DFT results

At the DFT-PBEsol level, orthorhombic CoMnNi6 (Pmm2) (+0.75% uniaxial strain along [001]) shows a longest distance from Co to its first shell of neighbours of 2.477 Å and a mean transverse strain of -0.213 %.
At the GAM level, Ba3TiAl2O9 (P-3m1) shows a volume of 12.8 Å³/atom.
At the DFT (LDA) level, trigonal C2Cd2TaTi3 (P3m1) (remark: doubtful: it includes the strain energy of another functional's geometry) shows a formation energy of -0.55 eV/atom.
At the LAK level, hexagonal tungsten carbide (+3% uniaxial strain along [11-20], other dimensions held) shows a density of states within about 0.2 eV of the Fermi level of 0.125 states/eV per atom.